Computed values

wurtzite gallium mononitride (space group P63mc), Zn at the Ga position neighboring Si at the Ga position, most favourable atomic arrangement for each defect charge / DD-r2SCAN (remark: not checked against measurements) / defect relaxation volume for q = 0: -3.7 Å^3 / slope of the defect formation energy versus biaxial strain in the (001) plane (tensile positive) for charge state 0: 70 meV/% / minimum ∂E_form/∂ε over orientations, uniaxial tension along [100] with lateral relaxation, charge state 0: 15 meV/% / highest slope of formation energy vs. tensile strain among defect orientations, uniaxial stress along [100], charge 0: 28 meV/%
monoclinic zirconium(IV) oxide (space group P21/c), N at the O position neighboring Ga at the Zr position, most favourable atomic arrangement for each defect charge / hybrid DFT (HSE06) (remark: not checked against measurements) / relaxation volume in charge state +2 with the Fermi level at the valence band maximum: 2.4 Å^3 / relaxation volume of the defect with charge +2, electron chemical potential at the CBM: 1.2 Å^3 / ∂E^f/∂ε_biax, (001) plane, tensile ε > 0, q = +2, EF = VBM: -72 meV/% / first derivative of the defect formation energy with respect to tensile strain, [100] uniaxial stress, q = +2, Fermi level pinned at the top of the valence band: -45 meV/%
Co (cobalt metal) (space group Fm-3m), S at a vacancy trap site, FM, S coordinated by 12 Co / RPBE (remark: rough, from a coarse k-mesh) / relaxation volume ΔV_rel: 1.0 Å^3
ordered Hf0.5Zr0.5O2 (space group Pc), Ta at the Hf position neighboring Al at the Hf position, ordered alloy, lowest-energy configuration for each charge state / DFT (r2SCAN) (remark: not checked against measurements) / relaxation volume in charge state -1 with the Fermi level at the valence band maximum: -3.5 Å^3 / relaxation volume of the defect with charge -1, electron chemical potential at the CBM: -5.6 Å^3
beta-trisilicon tetranitride (space group P63/m), B at the Si position neighboring Al at the Si position, most favourable atomic arrangement for each defect charge / DFT (r2SCAN) (remark: not checked against measurements) / defect relaxation volume for q = 0: -0.2 Å^3 / slope of the defect formation energy versus biaxial strain in the (001) plane (tensile positive) for charge state 0: -213 meV/% / minimum ∂E_form/∂ε over orientations, uniaxial tension along [100] with lateral relaxation, charge state 0: -138 meV/% / highest slope of formation energy vs. tensile strain among defect orientations, uniaxial stress along [100], charge 0: 17 meV/%
cubic diindium trioxide, Ti at the In position neighboring C at the O position, most favourable atomic arrangement for each defect charge / hybrid DFT (HSE06) (remark: not checked against measurements) / relaxation volume in charge state +2 with the Fermi level at the valence band maximum: 0.4 Å^3 / relaxation volume of the defect with charge +2, electron chemical potential at the CBM: 12.3 Å^3
alpha-beryllium monoxide, Na interstitial defect, at the lowest point of the migration energy curve / DFT (r2SCAN) (remark: not checked against measurements) / relaxation volume in charge state +1 with the Fermi level at the valence band maximum: 14.3 Å^3 / relaxation volume of the defect with charge +1, electron chemical potential at the CBM: 22.2 Å^3
diamond-cubic germanium (space group Fd-3m), vacancy neighboring a Ga substitutional, most favourable atomic arrangement for each defect charge / DFT (r2SCAN) / relaxation volume in charge state -2 with the Fermi level at the valence band maximum: -13.2 Å^3 / relaxation volume of the defect with charge -2, electron chemical potential at the CBM: -28.1 Å^3 / minimum dE_f/dε over defect orientations for biaxial tensile strain in the (001) plane, q = -2, EF at the VBM: 55 meV/% / largest (most positive) strain derivative of the formation energy among defect orientations, (001) biaxial tension, charge state -2, Fermi level at the valence band maximum: 122 meV/% / strain derivative of the defect formation energy for uniaxial stress along [110] (tensile strain positive), charge state -2, EF at the VBM, minimum over defect orientations: -8 meV/% / maximum strain derivative of the defect formation energy over orientations, uniaxial tension along [110], charge state -2, Fermi level at the VBM: 62 meV/%